Task: estimate the r²SCAN molecular dynamics result for the Si knock-on in Si (Fd3̄m, #227) (PKA bonded to 4 Si, 144-atom supercell, T = 0 K, recoil about 3° off [2̄1̄1̄] and 59° from the direction to a bonded neighbor, impact parameter 0.8 Å with the Si atom 4.4 Å ahead, single trajectory at a PKA energy of 11.9 eV).
Answer: distance between the recoiling atom and its original site 3.75 fs into the recoil 0.34 Å, distance between the recoiling atom and its original site 5.03 fs into the recoil 0.45 Å, distance between the recoiling atom and its original site 7.66 fs into the recoil 0.67 Å, distance between the recoiling atom and its original site 11.84 fs into the recoil 1.00 Å, distance between the recoiling atom and its original site 16.32 fs into the recoil 1.34 Å and distance between the recoiling atom and its original site 24.39 fs into the recoil 1.89 Å

Q: What does r²SCAN molecular dynamics give for the N knock-on in aluminum nitride (AlN) (P6₃mc, #186) (B4 (wurtzite) structure, knock-on atom with 4 bonds to Al, 192-atom box at 0 K, knock-on direction [0.11 0.08 -0.19 -1], 10° from aiming at a first neighbour, Al atom at forward distance 1.9 Å and lateral offset 0.3 Å, one simulation with 51.4 eV initial kinetic energy)?
A: The distance between the recoiling atom and its original site 25.98 fs into the recoil is 1.80 Å, the distance between the recoiling atom and its original site 38.71 fs into the recoil is 2.21 Å, the distance between the recoiling atom and its original site 60.47 fs into the recoil is 2.60 Å, the distance between the recoiling atom and its original site 87.43 fs into the recoil is 2.76 Å, the distance between the recoiling atom and its original site 129.59 fs into the recoil is 2.86 Å and the distance between the recoiling atom and its original site 196.27 fs into the recoil is 2.87 Å.